First-principles data

We ran DFT (r2SCAN) on YScZn₁₀ (space group No. 47) and found that its absorption cross section per unit volume of a small sphere in water from 400 to 700 nm is 12 μm²/μm³ and its absorption cross section per unit volume of a small sphere in water from 700 to 1350 nm is 6.1 μm²/μm³.
We ran DFT (r2SCAN) on CeMn₂Si₂ (space group No. 139) and found that its μ_Ce is 0.90 Bohr magnetons.